Computed values

## SiO₂/Si(110) interface, Si atom (bonded to 1 H at 1.49 Å and 3 Si at 2.35 to 2.38 Å; 4.2 Å from the defect's centre; 0.9 Å into the Si from the interface) at interstitial H (charge +1; 0.1 Å into the amorphous SiO2 from the interface) in a stack
DFT-HSE06 results
remark: one small model of the interface; atoms move off their sites
q_Si (IAO, ground state): 0.03 e